DFT results

The reaction Hf(OiPr)* + F* + iPrOH(g) → Hf(OiPr)2* + HF(g) at a top Hf atom (originally bonded to 6 F; already out on the surface, 6.3 Å from its lattice site) on fluorinated monoclinic HfO2(-111), with 18.3 F per nm² (in a rebuilt form of the surface, 1.31 nm² cell) was studied in ωB97M-V//r2SCAN+rVV10 (remark: not checked against measurements; a state may be metastable; includes a rearrangement of the surface; the surface has many rebuilt forms, and lower ones may exist; the surface is metastable, as it has a lower form), where its reaction energy of the ligand uptake step equals -0.32 eV.